Calculated properties

* CdAlBiTe (R3m): PBEsol (remark: without LO-TO splitting) highest phonon wavenumber at q = 0 (without LO–TO splitting) 294 1/cm
* Fe2GaMn (Fm-3m, No. 225), lattice fixed to that of MnFe2Si: PBEsol (remark: without LO-TO splitting) highest phonon wavenumber at q = 0 (without LO–TO splitting) 316 1/cm
* Ag2HfI6 (R-3, No. 148), lattice fixed to that of Na2HfI6: PET-OMat-S+D3(BJ) (machine-learned potential) (remark: without LO-TO splitting) highest phonon wavenumber at q = 0 (without LO–TO splitting) 136 1/cm
* Co2HfSi2 (I4/mmm): CHGNet 0.3.0 (machine-learned potential) (remark: without LO-TO splitting) highest phonon wavenumber at q = 0 (without LO–TO splitting) 386 1/cm